Crystal	Space group	Case	Functional	Remark	Result	observed
triclinic Pt₅Se₇STe₂	P-1	dopants on nearby sites	LDA	-	DOS within ~0.4 eV of E_F 0.296 states/eV per atom	-
orthorhombic Ba₂GaAsP	Pmmn	neutral Ga_As, 30 atoms/cell	HSE12s	-	DOS within ~0.4 eV of E_F 0.312 states/eV per atom	-
tetragonal La₂Ir₃AgGa₄	P-4m2	neutral V_Ga (site 2 of 3), 30 atoms/cell	r2SCAN+rVV10	-	DOS within ~0.4 eV of E_F 0.601 states/eV per atom	-
NiCuTe	-	(001) film, about 12 Å thick (on the ordered crystal's own axes), with Ag for the outermost Cu	PBEsol+DMFT	-	maximum long-time d-shell magnetic moment in the paramagnetic phase 0.125 Bohr magnetons; largest equal-time local magnetic moment of any d shell 0.937 Bohr magnetons; quasiparticle mass renormalisation 1.364	-
(100) tetragonal CaIrNiP₂ surface	I-4m2	t_film = 7.9 Å	optB88-vdW	-	WF 3.81 eV	-
orthorhombic Ca₂MgAg₃Al₄	C222	-	SG4	-	DOS within ~0.4 eV of E_F 0.498 states/eV per atom	-
orthorhombic SrO₄Cl₂	Ccce	2D sheet, layer count 1	rev-vdW-DF2	-	electron affinity 2.20 eV	-
monoclinic SrAsH	P2₁/m	Si_As, site fraction 1/16	r²SCAN	-	theoretical widest band gap in the vicinity of the Fermi level 0.261 eV; theoretical E_gap (HOMO-LUMO) 0.185 eV	-
(100) monoclinic MgZn₃O₄ surface	C2/m	t_film = 11.0 Å	PBEsol	-	electron affinity 4.38 eV	-
Ca3SiO4Br2	P-1	(110) surface, 8.8 Å film	HSE06	doubtful: it includes the strain energy of another functional's geometry	surface energy γ 0.59 J m-2	-
Pt6Cu5Sb	Immm	(001) surface, 17.8 Å film	HSE03	-	theoretical band gap E_g 0.00 eV	-
Mn3Co2IrSi6	C2/m	-	PBEsol	-	DOS within ~0.4 eV of E_F 0.425 states/eV per atom; Voigt–Reuss–Hill shear modulus 101.3 GPa; Young's modulus (Voigt–Reuss–Hill average) 267.5 GPa; highest zone-center phonon frequency of the computed cell 400.9 1/cm; formation energy referenced to the P4/mmm phases of MnCoSi₂ and MnIrSi₂ 11.37 meV per atom; Hill-averaged Poisson ratio 0.320	-
tetragonal LaScGa₂	P4/mmm	Li_Ga, 25% Li-doped	PBEsol	-	DOS within ~0.4 eV of E_F 0.683 states/eV per atom	-
CaPb2Te3	Immm	(010) surface, 6.4 Å film	PBEsol	-	VBM depth below vacuum 4.52 eV	-
monoclinic Ba₂Ni₂Si₃Ge	Pm	-	PBEsol	-	DOS within ~0.4 eV of E_F 0.601 states/eV per atom; formation energy referenced to the Cmcm phases of BaNiGe₂ and BaNiSi₂ -11.05 meV per atom	-
(001) monoclinic MgHf₂S₄ surface	C2/m	t_film = 16.4 Å	WC	doubtful: it includes the strain energy of another functional's geometry	surface energy γ 1.64 J m-2	-
tetragonal aluminum (Al)	I4/mmm	Ru_Al, 6.25% Ru-doped	TM	-	DOS within ~0.4 eV of E_F 0.443 states/eV per atom	-
monoclinic W₄S₄Te₃Se	Cm	-	r2SCAN+D3(BJ)	-	average volume per atom 20.9 A^3/atom	-
monoclinic In₃Ga₄P₂As₅	Cm	-	DD-RSH-CAM	-	theoretical band gap E_g 1.06 eV	-
(110) tetragonal Nb₂Ru₃Al surface	P4/mmm	t_film = 8.8 Å	HSE06	-	WF 4.50 eV	-
(001) monoclinic Ti₃CuAl₂ surface	P2/m	t_film = 6.8 Å	rev-vdW-DF2	doubtful: it includes the strain energy of another functional's geometry	surface energy γ 1.94 J m-2	-
monoclinic NbWTe₄	Cm	2D sheet, layer count 1	rev-vdW-DF2	-	DOS within ~0.2 eV of E_F 0.712 states/eV per atom	-
monoclinic barium titanate (BaTiO₃)	C2/c	(001) slab, t_film = 11.9 Å	PBEsol	-	electron affinity 1.66 eV	BaTiO3 (phase not stated): electron affinity = 3.82 eV (conduction band minimum relative to vacuum)
(110) monoclinic La₂CoAg surface	P2₁/m	t_film = 10.3 Å	r2SCAN+rVV10	-	DOS within ~0.2 eV of E_F 0.747 states/eV per atom	-